1. tetragonal Sr2ZrTiO6 (P4/mmm), at 12 GPa: PBEsol volume 12 Å³/atom